Calculations on substitutional Ag on the Si site 4.6 Å below the Si/Ti-terminated C54-TiSi₂(131) surface (cell edges a₀ < b₀ < c₀) with r²SCAN+rVV10 on rescaled rev-vdW-DF2 geometries (remark: the same calculation in rev-vdW-DF2 missed its lab check on pure metals) yield a formation energy of substitutional Ag on the Si site (referenced to the elemental solids) of 2.42 eV.
With r2SCAN, we obtain for a Si dangling bond (backed by three C) with N in place of the Si near the interface of nitrided SiO2 on the polar faces of 4H-SiC (Si-face 4H-SiC(0001)/nitrided SiO₂ interface 1, 0.7 Å on the 4H-SiC side) (remark: one site in one model; the same calculation in HSE06 missed its lab check) a (+1/0) charge transition level above the VBM of 4H-SiC of 0.54 eV and a (0/-1) charge transition level above the VBM of 4H-SiC of 2.55 eV.